Computed values

| formula | space group | system | functional | remark | isotropic hyperfine parameter a(⁶⁹Ga) [MHz] | b(⁶⁹Ga) (axial hf term, A∥ = a + 2b) [MHz] |
|---|---|---|---|---|---|---|
| wurtzite gallium nitride | - | B incorporated on the Ga sublattice neighboring a Ga monovacancy (B_Ga–V_Ga), charge -2, spin 1/2, about C1 symmetry, nucleus: Ga with 4 N at 1.93 to 1.99 Å, 4.36 Å from the atom with the most spin | PBEsol on HSE06 geometries | the isotropic part lacks core polarization | 32.9 | 6.69 |
| beta-gallium oxide | #12 | N interstitial defect (N_i), charge +2, spin 1/2, about C1 symmetry, nucleus: Ga with 6 O at 1.91 to 2.17 Å, 3.28 Å from the atom with the most spin | r2SCAN on HSE06 geometries | the isotropic part lacks core polarization; in a test radical the isotropic part was over 25% off the all-electron value | 39.3 | 3.60 |
| IGZO | #10 | Sn incorporated on the In sublattice neighboring an In monovacancy (Sn_In–V_In), Ga and Zn ordered in rows, charge -1, spin 1/2, on the In site with 6 O at a mean 2.19 Å and the In site with 6 O at a mean 2.19 Å, about C1 symmetry, nucleus: Ga with 5 O at 1.87 to 2.16 Å, 4.8 Å from the atom with the most spin | DD-PBE0 on HSE06 geometries | the isotropic part lacks core polarization | -3.04 | 0.21 |